Simulation summary

[r2SCAN+rVV10] Ba3Sr2Mg2Au4 (P-3m1): bare conduction-electron plasma energy E_p = 2.67 eV, lowest bare plasma energy over all polarisations = 2.03 eV, lowest-energy plasmon = 3.70 eV, transparency window width above the plasmon energy = 0.21 eV, plasmonic quality factor −ε_1/ε_2 at 633 nm = 1.1, opaque-surface solar absorptance α_sol = 32 %
[r²SCAN] ScIr3Al2 (P4/mmm): bare conduction-electron plasma energy E_p = 4.23 eV, lowest bare plasma energy over all polarisations = 3.96 eV, lowest-energy plasmon = 20.59 eV, opaque-surface solar absorptance α_sol = 47 %, visible transmittance T_vis at a film thickness of 10 nm = 30 %, hyperbolic bandwidth = 0.00 eV
[r²SCAN] Zr6NiPb2 (P-62m): bare conduction-electron plasma energy E_p = 3.51 eV, lowest bare plasma energy over all polarisations = 2.05 eV, lowest-energy plasmon = 15.87 eV, opaque-surface solar absorptance α_sol = 46 %, visible transmittance T_vis at a film thickness of 10 nm = 29 %, hyperbolic bandwidth = 0.00 eV
[r²SCAN] TiNb3Ga2C2 (P3m1): bare conduction-electron plasma energy E_p = 3.50 eV, lowest bare plasma energy over all polarisations = 2.28 eV, lowest-energy plasmon = 19.49 eV, opaque-surface solar absorptance α_sol = 47 %, visible transmittance T_vis at a film thickness of 10 nm = 24 %, hyperbolic bandwidth = 0.00 eV
[r²SCAN] Zr3Zn4Al2 (C2/m): bare conduction-electron plasma energy E_p = 3.63 eV, lowest bare plasma energy over all polarisations = 2.94 eV, lowest-energy plasmon = 15.67 eV, opaque-surface solar absorptance α_sol = 49 %, visible transmittance T_vis at a film thickness of 10 nm = 29 %, hyperbolic bandwidth = 0.00 eV
[r²SCAN] CaMgAu4 (C2/m): bare conduction-electron plasma energy E_p = 5.88 eV, lowest bare plasma energy over all polarisations = 5.01 eV, lowest-energy plasmon = 10.12 eV, plasmonic quality factor −ε_1/ε_2 at 633 nm = 0.43, opaque-surface solar absorptance α_sol = 33 %, visible transmittance T_vis at a film thickness of 10 nm = 28 %
[r²SCAN] TiTaMn2 (Fm-3m): bare conduction-electron plasma energy E_p = 5.47 eV, lowest-energy plasmon = 10.82 eV, opaque-surface solar absorptance α_sol = 44 %, visible transmittance T_vis at a film thickness of 10 nm = 14 %, mean interband ε″ (800–2500 nm) = 17
[r²SCAN] CsPb(CO3)2 (C2/c): bare conduction-electron plasma energy E_p = 2.13 eV, lowest bare plasma energy over all polarisations = 0.37 eV, lowest-energy plasmon = 1.67 eV, interband transition threshold = 0.72 eV, transparency window width above the plasmon energy = 0.33 eV, opaque-surface solar absorptance α_sol = 77 %